DFT results

1. intermetallic CaTiNi2 (P4/mmm): GGA-PBEsol compression modulus 92 GPa
2. lutetium scandium oxide (LuScO2) (R-3m): HSE heat of formation -3.0 eV/atom
3. copper oxide (Cu3O) (P-31m): AM05 atomic volume 11 A^3/atom
4. BaTiP2O8 (P-3m1): GGA-PBEsol (remark: without LO-TO splitting) highest optical phonon frequency at Γ 1164 cm^-1
5. A15 V3As (Pm-3n): GGA-PBEsol lowest q = 0 optical phonon frequency ν_opt (minus sign if imaginary) 159.1 cm^-1
6. Sr2TeI2 (P-3m1): PET-MAD-S 1.6+D3(BJ) (machine-learned potential) (remark: without LO-TO splitting) highest optical phonon frequency at Γ 155 cm^-1
7. intermetallic TaIrAuNi (I-4m2): PBEsol+DMFT largest persistent d-electron local moment in the paramagnet 0.078 μB, largest equal-time local magnetic moment of any d shell 1.015 μB, quasiparticle mass enhancement 1.193
8. MnAl (Cmcm): DFT-LDA net magnetic moment μ 1.2 Bohr magnetons per atom
9. intermetallic HfTiZn (P4/nmm): GGA-PBEsol compression modulus 109 GPa
10. ordered K0.5Li0.5O (P63/mmc): GGA-PBEsol atomic volume 13 A^3/atom
11. Ge6SiO8 (F-43m), at the lattice parameters of Sn6SiO8: MACE-MPA-0 (machine-learned potential) lowest q = 0 optical phonon frequency ν_opt (minus sign if imaginary) -148.9 cm^-1
12. MgGeAsP (I212121): PBEsol+D3(BJ) directionally averaged hole effective mass (harmonic mean) 0.218 m₀, G_VRH 26.53 GPa, E_Hill 70.28 GPa, ω_max(Γ) of the simulation cell 381.2 cm^-1, VRH Poisson's ratio 0.324, isotropic aggregate VP 5.240 km s⁻¹